First-principles data

At the PBE+D3(BJ) level, ordered Mg₀.₅Zn₀.₅O [#160] shows a formation enthalpy of -2.1 eV/atom. At the PBE level, W3HfSe6Te2 [Pmm2] (remark: doubtful: it includes the strain energy of another functional's geometry) shows a formation enthalpy of -0.5 eV/atom. At the WC level, Hg2Zn2S3Se [P3m1] (remark: doubtful: it includes the strain energy of another functional's geometry) shows a formation enthalpy of -0.4 eV/atom. At the PBEsol level, Rh₂CuAl₂ [#156] shows a formation enthalpy of -0.5 eV/atom. At the PBEsol level, MgSnO3 [R32] shows a formation enthalpy of -2.1 eV/atom. At the LDA level, CuIr2P2I2 [F-43m] (remark: doubtful: it includes the strain energy of another functional's geometry) shows a formation enthalpy of -0.1 eV/atom. At the MS2 level, AlLuO₃ [#156] (remark: doubtful: it includes the strain energy of another functional's geometry) shows a formation enthalpy of -3.1 eV/atom. According to PET-OMAD-S (machine-learned potential), AlAg [P4/mmm] has a formation enthalpy of 0.0 eV/atom. According to PBE, CdInNH₂ [#187] (remark: doubtful: it includes the strain energy of another functional's geometry) has a formation enthalpy of 0.7 eV/atom. According to PBE, Tm₁₂Fe₃In₂ [#139] has a formation enthalpy of -0.2 eV/atom. According to PET-OMat-S (machine-learned potential), Ti₂MnFe [#123] has a formation enthalpy of -0.4 eV/atom. According to PET-OMAD-S (machine-learned potential), AlMo [#156] has a formation enthalpy of 0.0 eV/atom. According to rev-vdW-DF2, SnW₃S₇Se [#156] has a formation enthalpy of -0.7 eV/atom. According to SevenNet-l3i5+D3(BJ) (machine-learned potential), aluminum monoxycarbide [#46] has a formation enthalpy of -1.2 eV/atom. According to PBEsol, V₂ZnAl [#123] has a formation enthalpy of -0.1 eV/atom. According to PBEsol, CsZn₂Al₂ [#139] has a formation enthalpy of 0.2 eV/atom. According to PET-MAD-S 1.6 (machine-learned potential), ordered Ga₀.₃₇₅Al₀.₆₂₅N [#156] (ordered P3m1 structure with 38% unlike-atom pairs) has a formation enthalpy of -1.3 eV/atom. At the SevenNet-l3i5 (machine-learned potential) level, Cd₃SeTe₂ [#164] shows a formation enthalpy of -0.3 eV/atom. At the r2SCAN+D3(BJ) level, Al4TeSe2S [P3m1] (remark: doubtful: it includes the strain energy of another functional's geometry) shows a formation enthalpy of -0.7 eV/atom. According to PET-OMat-S (machine-learned potential), fluorite-type zirconium dihydride has a formation enthalpy of -0.6 eV/atom. In the lab, ZrH2 (I4/mmm) shows a formation enthalpy of -40.4 kcal/mol (single crystal, 298.15 K). At the LDA level, Pb₃C₂Ge [#119] shows a formation enthalpy of 1.2 eV/atom. At the MACE-MPA-0 (machine-learned potential) level, Hf₂V₃N₅ [#166] shows a formation enthalpy of -1.3 eV/atom. According to r2SCAN, NbWV₂Se₈ [#44] (remark: doubtful: it includes the strain energy of another functional's geometry) has a formation enthalpy of -0.6 eV/atom. According to PBE, ordered W₀.₅Mo₀.₅GeSi [#99] has a formation enthalpy of -0.2 eV/atom. At the PBE level, ordered Hf₀.₅Zr₀.₅O₂ [#88] shows a formation enthalpy of -3.4 eV/atom. According to PET-OMat-S (machine-learned potential), ZrNiSi₂ [#25] has a formation enthalpy of -0.5 eV/atom. At the r2SCAN level, Fe₈Co₇Pt [#123] (remark: doubtful: it includes the strain energy of another functional's geometry) shows a formation enthalpy of -0.2 eV/atom. According to r2SCAN, Fe₄O₅ [#63] (remark: not the ground state; doubtful: it includes the strain energy of another functional's geometry) has a formation enthalpy of -1.5 eV/atom. According to PBEsol, ordered W₀.₅Mo₀.₅O₃ [#25] (remark: doubtful: it includes the strain energy of another functional's geometry) has a formation enthalpy of -2.1 eV/atom. According to MACE-MPA-0+D3(BJ) (machine-learned potential), ordered LiTa₀.₅Nb₀.₅O₃ [#148] has a formation enthalpy of -2.8 eV/atom. According to revTPSS, AuNiSn₂ [#164] (remark: doubtful: it includes the strain energy of another functional's geometry) has a formation enthalpy of -0.3 eV/atom. At the r2SCAN level, In₅Ga₂SbAs₆ [#160] (remark: doubtful: it includes the strain energy of another functional's geometry) shows a formation enthalpy of -0.3 eV/atom.